DFT results

the reaction MoCp(CO)2(NO)* → MoCp(CO)2* + NO* on Mo(110)
functional: rev-vdW-DF2
remark: an earlier saddle may be higher; it probably has a faster way to split
breaking Mo-O bond distance at the TS: 2.92 Å
rigid-slab imaginary frequency at the first-order saddle point, given as a positive number: 98 cm⁻¹
q_Bader(ads) at the TS: -3.00 e
zero-point energy contribution to the forward activation barrier: -0.02 eV